Simulation summary

crystal & system & functional & remark & shortest relaxed O–Zr distance from the added O [angstrom] & distance from the added O to the nearest O (after relaxation) [Å] & shortest relaxed O–Hf distance from the added O [angstrom] \\
\hline
orthorhombic (Pca2_1) Hf$_{0.5}$Zr$_{0.5}$O$_2$(001) ferroelectric capacitor with Ti-terminated TiN(111) electrodes at zero bias & 8 cation planes thick, ordered alloy, rock-salt TiN strained to fit the film, abrupt single-domain model, polarization counted from cubic fluorite, polarized from bottom to top, with one added O atom between cation planes 6 and 7 from the bottom, one per 79 Å², neutral cell & r2SCAN+rVV10 & not checked against measurements; the film became distorted at an interface & 2.11 & 2.35 & 2.08 \\